DFT results

Within TASK, oxygen interstitial close to the amorphous Hf$_{0.5}$Zr$_{0.5}$O$_{2}$/amorphous SiO$_{2}$ interface (site 4.0 Å deep on the a-Hf$_{0.5}$Zr$_{0.5}$O$_{2}$ side of interface 1, coordination 3 Hf + 1 O for q = +2, 1 Hf + 1 Si for q = -2) (remark: one site in one model; a metastable level in HSE06; the glass itself may hold the carrier; includes a wider rearrangement of the stack; not converged with the cell's size; its depth differs with its charge; the same calculation in HSE06 missed its lab check) is found to have a (-1/-2) charge transition level above the VBM of amorphous Hf$_{0.5}$Zr$_{0.5}$O$_{2}$ of 0.60 eV.